SiO2 on the polar faces of 4H-SiC, Si dangling bond (backed by three C) with Sb in place of the Si (charge 0; 0.3 Å into the 4H-SiC from the interface at the Si face (0001) of 4H-SiC; nearest its centre are Sb at 0.0 Å, C at 2.1 Å and C at 2.2 Å) in a stack; PBEsol on HSE06 geometries (remark: atoms' shifts narrowly missed their lab check; one small model of the interface); mean defect-induced chemical shift of the silicon 2p binding energy (initial state, 3 atoms at 3.4 Å from the defect centre) -0.06 eV